Relaxed structures from a DFT study of Ti substituting for Si at the Σ5 (210)[001] symmetric tilt grain boundary in fluorite NiSi2

They can include metastable forms and reference structures, such as a clean host or a free molecule. Learned potentials proposed many of the starting structures, and made any amorphous part.

A periodic cell (Ni84Si167Ti), relaxed in r2SCAN with the first 42 atoms held:
252
Lattice="10.7722 0 0 5.3861 12.0437 0 0 0 25.7388" pbc="T T T"
Si 12.147 4.046 0.102
Si 4.014 4.057 0.12
Ni 2.696 5.966 0.09
Si 9.455 10.068 0.102
Si 12.093 10.079 0.12
Ni 10.775 11.988 0.09
Si 9.263 4.115 0.163
Si 6.57 10.136 0.163
Si 6.797 3.93 0.279
Si 14.876 9.952 0.279
Ni 10.621 0.058 0.409
Ni 7.928 6.08 0.409
Si 1.195 1.73 1.262
Si 4.316 1.717 1.298
Si 9.155 1.817 1.287
Si 12.395 7.739 1.298
Si 6.462 7.84 1.287
Si 9.274 7.751 1.262
Ni 6.696 1.787 1.36
Ni 4.003 7.809 1.36
Ni 10.716 3.628 1.915
Ni 8.023 9.65 1.915
Ni 5.268 3.761 1.99
Ni 13.347 9.783 1.99
Si 3.988 5.501 23.761
Si 6.817 5.533 23.784
Si 9.336 5.643 23.813
Si 12.13 5.596 23.805
Si 12.068 11.523 23.761
Si 9.437 11.618 23.805
Si 14.896 11.555 23.784
Si 6.643 11.665 23.813
Ni 5.478 3.757 24.126
Ni 10.667 3.772 24.136
Ni 7.974 9.794 24.136
Ni 13.557 9.779 24.126
Si 9.615 1.795 24.716
Si 6.922 7.817 24.716
Si 6.573 1.77 24.83
Si 3.88 7.792 24.83
Si 2.765 2.062 25.245
Si 10.844 8.084 25.245
Si 12.139 5.444 2.308
Si 3.984 5.641 2.291
Si 9.444 11.467 2.306
Si 12.063 11.663 2.29
Si 6.719 5.474 2.423
Si 9.369 5.472 2.358
Si 6.676 11.494 2.359
Si 14.799 11.493 2.425
Ni 2.697 1.209 3.016
Ni 10.776 7.231 3.014
Ni 8.152 1.218 3.22
Ni 5.458 7.237 3.228
Si 6.713 2.992 3.597
Si 14.793 9.015 3.596
Si 4.006 3.029 3.691
Si 9.452 3.016 3.737
Si 12.111 3.01 3.65
Si 6.758 9.037 3.741
Si 9.414 9.028 3.652
Si 12.088 9.049 3.689
Ni 2.658 4.869 4.149
Ni 10.733 10.886 4.143
Ni 8.099 4.837 4.196
Ni 5.407 10.861 4.201
Si 1.38 0.585 4.839
Si 4.019 0.603 4.832
Si 9.456 6.607 4.833
Si 12.098 6.629 4.83
Si 6.725 0.579 4.869
Si 9.461 0.579 4.902
Si 4.043 6.598 4.89
Si 6.768 6.594 4.914
Ni 5.372 2.379 5.481
Ni 10.833 2.382 5.51
Ni 8.135 8.396 5.512
Ni 13.457 8.403 5.481
Si 4.031 4.218 5.99
Si 6.742 4.18 5.995
Si 9.442 4.2 6.011
Si 12.146 4.226 6.002
Si 6.752 10.216 6.018
Si 9.451 10.241 5.997
Si 12.102 10.236 5.983
Si 14.822 10.203 6
Ni 10.782 5.993 6.638
Ni 8.096 12.006 6.643
Ni 5.403 5.955 6.699
Ni 13.461 11.985 6.665
Si 6.726 1.749 7.273
Si 9.44 1.729 7.253
Si 1.381 1.751 7.274
Si 4.049 1.767 7.281
Si 4.047 7.771 7.271
Si 6.756 7.753 7.276
Si 9.447 7.773 7.283
Si 12.132 7.789 7.273
Ni 2.712 3.606 7.772
Ni 8.094 3.565 7.762
Ni 5.41 9.584 7.774
Ni 10.782 9.618 7.773
Si 9.442 5.356 8.427
Si 12.12 5.373 8.427
Si 6.755 11.371 8.439
Si 9.42 11.39 8.446
Si 4.091 5.337 8.52
Si 6.733 5.323 8.526
Si 12.135 11.381 8.478
Si 14.814 11.351 8.457
Ni 10.791 1.095 9.044
Ni 13.482 7.128 9.049
Ni 5.38 1.13 9.077
Ni 8.097 7.111 9.076
Si 9.457 2.92 9.535
Si 1.337 2.964 9.549
Si 6.765 2.939 9.639
Si 4.028 2.974 9.647
Si 6.735 8.91 9.596
Si 4.056 8.97 9.643
Si 9.422 8.984 9.571
Si 12.141 8.993 9.609
Ni 10.778 4.751 10.222
Ni 8.071 10.75 10.249
Ni 13.479 10.766 10.234
Ni 5.427 4.716 10.327
Si 1.249 0.434 10.948
Si 6.702 0.431 10.912
Si 9.513 0.378 10.942
Si 4.072 0.491 10.886
Si 3.975 6.465 10.896
Si 12.159 6.539 10.865
Si 6.872 6.517 11.014
Si 9.369 6.529 10.966
Ni 10.741 8.304 11.239
Ni 2.581 2.244 11.252
Ni 8.183 2.245 11.255
Ni 5.403 8.269 11.277
Si 9.268 4.212 11.835
Si 6.524 10.168 11.885
Si 9.561 10.217 11.95
Si 12.227 4.231 11.951
Si 5.329 3.677 12.313
Si 13.306 10.05 12.342
Ni 13.397 6.081 12.873
Ni 5.359 0.011 12.96
Si 3.987 1.855 13.007
Si 6.766 1.88 12.993
Si 9.572 1.926 13.025
Si 12.142 7.99 13.003
Si 3.926 8.134 12.961
Si 1.274 2.082 13.147
Ti 5.424 6.021 13.097
Ni 8.331 5.98 13.195
Si 9.485 8.03 13.156
Ni 5.5 12.034 13.219
Si 9.717 4.206 14.148
Si 3.708 4.293 14.113
Si 6.99 4.263 14.098
Si 14.917 10.359 14.111
Ni 12.156 4.229 14.224
Si 6.92 10.154 14.17
Ni 9.399 10.158 14.196
Si 11.818 10.313 14.196
Ni 8.154 2.389 14.793
Ni 5.338 8.463 14.79
Ni 2.79 2.24 14.864
Ni 10.941 8.269 14.895
Si 4.087 0.343 15.148
Si 6.869 6.727 15.122
Si 6.699 0.585 15.2
Si 9.485 0.554 15.232
Si 12.213 6.378 15.154
Si 1.338 0.508 15.259
Si 4.002 6.65 15.263
Si 9.452 6.565 15.271
Ni 5.393 4.837 15.796
Ni 13.438 10.869 15.888
Ni 10.71 4.8 16.091
Ni 8.002 10.826 16.073
Si 1.366 3.022 16.479
Si 4.07 3.02 16.534
Si 6.732 3.036 16.494
Si 9.448 9.053 16.46
Si 14.784 9.051 16.529
Si 9.413 3.004 16.609
Si 6.683 9.016 16.563
Si 12.156 9.038 16.595
Ni 5.403 1.171 17.004
Ni 8.062 7.214 17.04
Ni 10.76 1.173 17.06
Ni 13.478 7.183 17.061
Si 6.698 5.446 17.637
Si 4.076 5.417 17.66
Si 9.417 11.47 17.738
Si 12.123 11.459 17.71
Si 14.775 11.464 17.708
Si 12.115 5.443 17.756
Si 9.388 5.453 17.763
Si 6.703 11.462 17.769
Ni 2.716 3.653 18.346
Ni 8.012 3.646 18.353
Ni 5.324 9.665 18.361
Ni 10.775 9.679 18.361
Si 4.052 1.812 18.849
Si 1.345 1.841 18.856
Si 6.698 1.807 18.862
Si 9.401 1.825 18.87
Si 4.017 7.825 18.877
Si 6.711 7.844 18.858
Si 12.113 7.836 18.878
Si 9.41 7.867 18.852
Ni 8.057 0.038 19.509
Ni 2.693 0.064 19.54
Ni 5.377 6.044 19.478
Ni 10.757 6.084 19.543
Si 6.707 4.266 20.128
Si 9.398 4.292 20.112
Si 12.122 4.281 20.138
Si 6.715 10.312 20.11
Si 14.781 10.291 20.136
Si 4.024 4.256 20.157
Si 9.42 10.298 20.151
Si 12.099 10.28 20.165
Ni 5.372 2.42 20.639
Ni 10.748 2.463 20.614
Ni 13.451 8.445 20.644
Ni 8.05 8.475 20.619
Si 6.726 0.647 21.311
Si 1.346 0.707 21.332
Si 9.402 0.668 21.296
Si 4.039 6.662 21.293
Si 6.708 6.68 21.282
Si 9.419 6.723 21.338
Si 4.005 0.677 21.366
Si 12.081 6.699 21.367
Ni 2.677 4.907 21.946
Ni 8.068 4.925 21.902
Ni 5.379 10.952 21.897
Ni 10.756 10.925 21.952
Si 6.741 3.058 22.423
Si 9.398 3.101 22.407
Si 6.702 9.122 22.406
Si 14.824 9.082 22.427
Si 4.041 3.054 22.506
Si 12.078 3.09 22.503
Si 9.383 9.107 22.505
Si 12.119 9.073 22.514
Ni 2.654 1.312 23.134
Ni 8.071 1.27 23.109
Ni 5.378 7.289 23.101
Ni 10.732 7.332 23.135

A periodic cell (Ni84Si167Ti), relaxed in r2SCAN with the first 42 atoms held:
252
Lattice="10.7722 0 0 5.3861 12.0437 0 0 0 25.7388" pbc="T T T"
Si 12.147 4.046 0.102
Si 4.014 4.057 0.12
Ni 2.696 5.966 0.09
Si 9.455 10.068 0.102
Si 12.093 10.079 0.12
Ni 10.775 11.988 0.09
Si 9.263 4.115 0.163
Si 6.57 10.136 0.163
Si 6.797 3.93 0.279
Si 14.876 9.952 0.279
Ni 10.621 0.058 0.409
Ni 7.928 6.08 0.409
Si 1.195 1.73 1.262
Si 4.316 1.717 1.298
Si 9.155 1.817 1.287
Si 12.395 7.739 1.298
Si 6.462 7.84 1.287
Si 9.274 7.751 1.262
Ni 6.696 1.787 1.36
Ni 4.003 7.809 1.36
Ni 10.716 3.628 1.915
Ni 8.023 9.65 1.915
Ni 5.268 3.761 1.99
Ni 13.347 9.783 1.99
Si 3.988 5.501 23.761
Si 6.817 5.533 23.784
Si 9.336 5.643 23.813
Si 12.13 5.596 23.805
Si 12.068 11.523 23.761
Si 9.437 11.618 23.805
Si 14.896 11.555 23.784
Si 6.643 11.665 23.813
Ni 5.478 3.757 24.126
Ni 10.667 3.772 24.136
Ni 7.974 9.794 24.136
Ni 13.557 9.779 24.126
Si 9.615 1.795 24.716
Si 6.922 7.817 24.716
Si 6.573 1.77 24.83
Si 3.88 7.792 24.83
Si 2.765 2.062 25.245
Si 10.844 8.084 25.245
Si 12.144 5.437 2.308
Si 3.981 5.635 2.287
Si 9.449 11.46 2.307
Si 12.063 11.661 2.291
Si 6.724 5.465 2.422
Si 9.37 5.467 2.358
Si 6.677 11.489 2.358
Si 14.801 11.49 2.424
Ni 2.701 1.199 3.011
Ni 10.781 7.221 3.006
Ni 8.155 1.208 3.225
Ni 5.457 7.226 3.219
Si 6.712 2.979 3.595
Si 9.421 9.017 3.637
Si 14.791 9.001 3.595
Si 1.34 2.993 3.651
Si 4.013 3.013 3.691
Si 9.463 2.999 3.744
Si 6.758 9.025 3.726
Si 12.091 9.035 3.691
Ni 2.659 4.847 4.146
Ni 10.736 10.874 4.146
Ni 8.104 4.816 4.195
Ni 5.407 10.847 4.194
Si 1.388 0.564 4.834
Si 4.019 0.587 4.831
Si 9.468 6.581 4.826
Si 12.102 6.605 4.822
Si 6.734 0.559 4.878
Si 9.466 0.562 4.912
Si 4.038 6.575 4.875
Si 6.768 6.571 4.895
Ni 5.376 2.356 5.481
Ni 10.847 2.352 5.512
Ni 8.144 8.373 5.477
Ni 13.455 8.376 5.482
Si 4.022 4.183 5.992
Si 6.752 4.151 5.995
Si 9.455 4.167 6.014
Si 12.163 4.189 6.013
Si 6.758 10.186 5.995
Si 9.459 10.206 5.994
Si 12.113 10.214 5.981
Si 14.817 10.181 5.987
Ni 10.797 5.953 6.623
Ni 8.095 11.971 6.636
Ni 5.389 5.925 6.67
Ni 13.474 11.961 6.672
Si 6.755 7.724 7.221
Si 9.469 7.741 7.24
Si 1.368 1.71 7.295
Si 4.067 1.718 7.287
Si 6.743 1.716 7.266
Si 9.454 1.705 7.28
Si 4.037 7.721 7.269
Si 12.151 7.726 7.287
Ni 5.406 9.548 7.736
Ni 2.719 3.537 7.797
Ni 8.118 3.53 7.758
Ni 10.802 9.574 7.76
Si 6.768 5.299 8.444
Si 9.461 5.326 8.444
Si 12.103 5.304 8.437
Si 6.742 11.343 8.412
Si 9.439 11.346 8.419
Si 4.115 5.267 8.515
Si 12.166 11.3 8.486
Si 14.81 11.286 8.469
Ni 8.11 7.12 8.989
Ni 10.762 1.045 9.069
Ni 5.411 1.059 9.066
Ni 13.494 7.027 9.075
Si 6.765 8.917 9.503
Si 9.428 8.944 9.542
Si 6.834 2.834 9.627
Si 1.308 2.918 9.591
Si 9.435 2.901 9.646
Si 4.093 8.842 9.609
Si 12.102 8.87 9.623
Si 4.088 2.925 9.652
Ni 10.765 4.703 10.234
Ni 13.504 10.573 10.23
Ni 8.081 10.739 10.21
Ni 5.537 4.639 10.281
Si 6.672 0.203 10.907
Si 1.318 0.481 10.902
Si 4.064 0.484 10.861
Si 4.063 6.369 10.938
Si 6.891 6.384 10.874
Si 12.149 6.49 10.887
Si 9.589 0.142 10.988
Si 9.321 6.333 10.967
Ni 8.17 1.883 11.213
Ni 5.526 8.183 11.235
Ni 2.639 2.269 11.269
Ni 10.636 8.193 11.251
Si 6.569 10.166 11.803
Si 12.322 4.259 11.93
Si 9.543 10.201 11.931
Ti 8.026 4.137 12.084
Si 5.313 3.915 12.374
Si 13.381 9.923 12.362
Si 6.658 1.865 12.903
Si 9.63 1.979 12.932
Ni 10.713 12.014 12.871
Si 4.081 1.921 12.992
Ni 2.748 6.106 12.965
Si 4.062 8.006 12.959
Si 12.115 7.958 12.983
Si 1.254 2.105 13.121
Si 6.8 7.991 13.083
Ni 5.583 11.889 13.101
Si 9.443 8.12 13.197
Ni 8.174 6.253 13.585
Si 9.839 4.434 13.897
Si 7.001 10.226 14.144
Si 14.935 10.361 14.118
Si 3.79 4.329 14.163
Ni 12.155 4.291 14.172
Si 6.826 4.445 14.239
Ni 9.439 10.246 14.215
Si 11.855 10.361 14.16
Ni 8.094 2.478 14.652
Ni 2.805 2.288 14.831
Ni 5.387 8.496 14.837
Ni 10.943 8.346 14.898
Si 4.096 0.388 15.133
Si 6.707 0.644 15.142
Si 9.485 0.644 15.118
Si 1.338 0.576 15.231
Si 12.187 6.44 15.154
Si 4 6.652 15.172
Si 6.737 6.694 15.365
Si 9.476 6.668 15.415
Ni 5.336 4.872 15.909
Ni 13.46 10.945 15.863
Ni 10.699 4.834 16.042
Ni 7.993 10.871 16.073
Si 12.134 3.067 16.444
Si 6.742 3.059 16.47
Si 9.38 3.057 16.496
Si 9.441 9.095 16.472
Si 14.783 9.117 16.536
Si 4.042 3.034 16.553
Si 6.705 9.076 16.628
Si 12.178 9.101 16.58
Ni 5.418 1.207 16.977
Ni 10.733 1.226 17.005
Ni 13.488 7.226 17.019
Ni 8.061 7.273 17.158
Si 4.029 5.459 17.722
Si 6.695 5.478 17.716
Si 12.11 5.471 17.726
Si 9.427 11.511 17.727
Si 12.132 11.497 17.693
Si 14.776 11.51 17.694
Si 9.398 5.471 17.755
Si 6.678 11.512 17.754
Ni 8.019 3.669 18.325
Ni 2.689 3.675 18.351
Ni 5.315 9.704 18.38
Ni 10.782 9.712 18.352
Si 4.05 1.842 18.838
Si 1.319 1.87 18.829
Si 9.4 1.858 18.833
Si 6.701 1.832 18.85
Si 4.011 7.852 18.873
Si 6.693 7.892 18.921
Si 9.431 7.906 18.907
Si 12.12 7.861 18.858
Ni 2.684 0.095 19.519
Ni 8.058 0.066 19.5
Ni 5.363 6.078 19.514
Ni 10.772 6.101 19.534
Si 6.706 4.283 20.12
Si 9.405 4.305 20.096
Si 12.111 4.292 20.144
Si 6.718 10.341 20.118
Si 9.416 10.326 20.143
Si 14.769 10.32 20.142
Si 4.015 4.274 20.158
Si 12.104 10.306 20.159
Ni 5.37 2.44 20.628
Ni 10.738 2.469 20.606
Ni 13.446 8.463 20.641
Ni 8.054 8.512 20.654
Si 1.343 0.721 21.327
Si 6.726 0.665 21.305
Si 9.397 0.684 21.29
Si 4.025 6.68 21.313
Si 6.712 6.703 21.301
Si 9.422 6.739 21.332
Si 4 0.694 21.359
Si 12.086 6.707 21.366
Ni 2.675 4.91 21.949
Ni 8.071 4.935 21.887
Ni 10.754 10.943 21.944
Ni 5.375 10.966 21.898
Si 6.742 3.067 22.419
Si 9.394 3.107 22.402
Si 6.694 9.138 22.42
Si 14.824 9.09 22.424
Si 4.04 3.058 22.505
Si 12.074 3.092 22.498
Si 9.391 9.124 22.516
Si 12.114 9.084 22.508
Ni 2.653 1.314 23.133
Ni 8.069 1.275 23.11
Ni 5.375 7.295 23.111
Ni 10.733 7.335 23.133

A periodic cell (Ni84Si167Ti), relaxed in r2SCAN with the first 42 atoms held:
252
Lattice="10.7722 0 0 5.3861 12.0437 0 0 0 25.7388" pbc="T T T"
Si 12.147 4.046 0.102
Si 4.014 4.057 0.12
Ni 2.696 5.966 0.09
Si 9.455 10.068 0.102
Si 12.093 10.079 0.12
Ni 10.775 11.988 0.09
Si 9.263 4.115 0.163
Si 6.57 10.136 0.163
Si 6.797 3.93 0.279
Si 14.876 9.952 0.279
Ni 10.621 0.058 0.409
Ni 7.928 6.08 0.409
Si 1.195 1.73 1.262
Si 4.316 1.717 1.298
Si 9.155 1.817 1.287
Si 12.395 7.739 1.298
Si 6.462 7.84 1.287
Si 9.274 7.751 1.262
Ni 6.696 1.787 1.36
Ni 4.003 7.809 1.36
Ni 10.716 3.628 1.915
Ni 8.023 9.65 1.915
Ni 5.268 3.761 1.99
Ni 13.347 9.783 1.99
Si 3.988 5.501 23.761
Si 6.817 5.533 23.784
Si 9.336 5.643 23.813
Si 12.13 5.596 23.805
Si 12.068 11.523 23.761
Si 9.437 11.618 23.805
Si 14.896 11.555 23.784
Si 6.643 11.665 23.813
Ni 5.478 3.757 24.126
Ni 10.667 3.772 24.136
Ni 7.974 9.794 24.136
Ni 13.557 9.779 24.126
Si 9.615 1.795 24.716
Si 6.922 7.817 24.716
Si 6.573 1.77 24.83
Si 3.88 7.792 24.83
Si 2.765 2.062 25.245
Si 10.844 8.084 25.245
Si 12.137 5.444 2.31
Si 3.981 5.64 2.293
Si 9.442 11.469 2.308
Si 12.063 11.663 2.294
Si 6.72 5.474 2.423
Si 9.373 5.472 2.359
Si 6.678 11.496 2.359
Si 14.797 11.496 2.424
Ni 2.697 1.213 3.015
Ni 10.779 7.23 3.015
Ni 8.15 1.22 3.221
Ni 5.455 7.239 3.22
Si 6.713 2.995 3.6
Si 9.422 9.034 3.64
Si 14.794 9.018 3.593
Si 4.006 3.034 3.696
Si 9.454 3.017 3.739
Si 12.11 3.015 3.656
Si 6.752 9.043 3.728
Si 12.083 9.054 3.688
Ni 10.732 10.892 4.146
Ni 8.103 4.839 4.195
Ni 2.651 4.87 4.151
Ni 5.405 10.867 4.199
Si 1.38 0.594 4.837
Si 4.022 0.615 4.831
Si 9.463 6.608 4.838
Si 12.101 6.634 4.844
Si 6.724 0.584 4.877
Si 9.461 0.586 4.906
Si 4.027 6.608 4.877
Si 6.772 6.599 4.895
Ni 5.373 2.387 5.487
Ni 10.834 2.385 5.508
Ni 8.14 8.41 5.482
Ni 13.45 8.416 5.469
Si 4.018 4.223 5.996
Si 6.741 4.188 5.995
Si 9.452 4.204 6.009
Si 12.145 4.237 6.029
Si 6.766 10.233 5.999
Si 12.104 10.242 5.993
Si 14.812 10.213 5.994
Si 9.451 10.251 6
Ni 10.791 5.992 6.643
Ni 8.1 12.027 6.636
Ni 5.385 5.966 6.66
Ni 13.462 11.998 6.669
Si 6.729 7.774 7.215
Si 9.474 7.793 7.242
Si 9.441 1.743 7.259
Si 1.375 1.77 7.28
Si 4.055 1.781 7.295
Si 6.732 1.755 7.28
Si 4.042 7.79 7.262
Si 12.137 7.792 7.306
Ni 5.417 9.61 7.74
Ni 2.702 3.609 7.783
Ni 8.104 3.576 7.757
Ni 10.784 9.631 7.771
Si 9.469 5.361 8.433
Si 6.751 11.401 8.42
Si 9.433 11.412 8.431
Si 6.732 5.339 8.451
Si 4.057 5.369 8.51
Si 12.118 5.42 8.542
Si 12.151 11.35 8.502
Si 14.813 11.35 8.456
Ni 10.777 1.102 9.036
Ni 8.082 7.162 8.964
Ni 13.512 7.176 9.027
Ni 5.404 1.115 9.082
Si 6.757 8.97 9.523
Si 9.413 9.018 9.543
Si 6.771 2.938 9.627
Si 9.446 2.93 9.567
Si 4.047 2.991 9.625
Si 12.091 2.996 9.576
Si 4.065 8.947 9.645
Si 12.114 8.922 9.717
Ni 8.077 10.816 10.23
Ni 13.51 10.764 10.247
Ni 5.441 4.721 10.253
Ni 10.723 4.715 10.277
Si 9.396 6.542 10.73
Si 6.714 0.43 10.939
Si 9.507 0.415 10.921
Si 1.266 0.527 10.932
Si 4.083 0.543 10.893
Si 3.909 6.407 10.94
Si 6.856 6.392 10.889
Ni 5.512 8.252 11.244
Ni 2.622 2.311 11.26
Ni 8.158 2.261 11.292
Ni 10.577 8.336 11.294
Si 9.012 4.337 11.843
Si 6.562 10.239 11.836
Si 12.475 4.421 11.871
Si 9.546 10.305 11.968
Si 13.447 10.026 12.331
Si 5.314 3.947 12.353
Si 12.262 8.032 12.828
Ti 10.751 6.033 12.939
Si 4.063 8.008 12.948
Ni 5.375 0.043 12.986
Si 9.597 1.891 13.017
Si 4.073 1.966 12.995
Si 6.675 1.958 12.984
Si 6.852 7.892 13.032
Si 1.268 2.156 13.109
Ni 2.817 6.115 13.174
Si 9.235 8.178 13.173
Ni 5.553 11.97 13.205
Ni 8.134 5.971 13.553
Si 7.02 10.214 14.148
Si 11.867 10.279 14.124
Si 14.976 10.309 14.121
Si 9.62 4.087 14.196
Ni 12.165 4.236 14.204
Si 3.813 4.27 14.194
Si 6.82 4.253 14.172
Ni 9.463 10.252 14.248
Ni 2.794 2.258 14.847
Ni 8.121 2.359 14.787
Ni 10.919 8.245 14.796
Ni 5.455 8.447 14.799
Si 4.087 0.384 15.166
Si 6.696 0.544 15.164
Si 9.492 0.532 15.2
Si 12.225 6.414 15.212
Si 4.062 6.608 15.189
Si 1.348 0.541 15.254
Si 6.737 6.578 15.299
Si 9.442 6.586 15.371
Ni 5.365 4.79 15.928
Ni 13.46 10.825 15.866
Ni 10.712 4.787 16.084
Ni 8.008 10.835 16.093
Si 9.459 9.043 16.426
Si 1.369 3.011 16.466
Si 6.74 2.998 16.529
Si 4.046 9.034 16.516
Si 12.153 8.997 16.524
Si 4.053 2.974 16.57
Si 9.398 2.992 16.604
Si 6.721 9.033 16.616
Ni 5.422 1.15 17.009
Ni 13.512 7.173 17.025
Ni 10.748 1.169 17.051
Ni 8.059 7.215 17.105
Si 4.042 5.4 17.718
Si 6.707 5.428 17.717
Si 12.135 5.428 17.74
Si 12.138 11.43 17.686
Si 14.772 11.447 17.696
Si 9.433 11.46 17.746
Si 9.395 5.437 17.767
Si 6.697 11.462 17.771
Ni 10.789 9.648 18.326
Ni 2.695 3.624 18.364
Ni 8.031 3.636 18.372
Ni 5.325 9.657 18.373
Si 1.33 1.822 18.863
Si 4.057 1.795 18.858
Si 6.707 1.792 18.867
Si 9.407 1.808 18.875
Si 4.016 7.819 18.879
Si 6.706 7.847 18.896
Si 12.137 7.824 18.852
Si 9.425 7.86 18.879
Ni 8.059 0.023 19.503
Ni 2.695 0.052 19.542
Ni 5.368 6.047 19.51
Ni 10.78 6.071 19.529
Si 6.708 4.261 20.138
Si 9.417 4.281 20.121
Si 6.719 10.307 20.119
Si 9.431 10.286 20.135
Si 12.099 10.268 20.148
Si 14.78 10.284 20.139
Si 4.02 4.247 20.163
Si 12.115 4.258 20.153
Ni 5.375 2.417 20.639
Ni 10.744 2.44 20.629
Ni 13.449 8.439 20.643
Ni 8.058 8.477 20.636
Si 6.729 0.64 21.306
Si 1.351 0.695 21.337
Si 9.396 0.655 21.297
Si 4.032 6.662 21.311
Si 6.712 6.684 21.3
Si 9.431 6.719 21.328
Si 4.006 0.673 21.369
Si 12.086 6.692 21.365
Ni 8.074 4.925 21.9
Ni 5.378 10.944 21.9
Ni 10.758 10.922 21.941
Ni 2.677 4.899 21.951
Si 6.743 3.056 22.426
Si 9.396 3.095 22.411
Si 6.704 9.12 22.414
Si 14.821 9.077 22.426
Si 4.043 3.047 22.51
Si 12.077 3.081 22.509
Si 9.387 9.11 22.511
Si 12.12 9.072 22.508
Ni 2.656 1.308 23.136
Ni 8.069 1.268 23.11
Ni 5.377 7.29 23.109
Ni 10.734 7.33 23.132
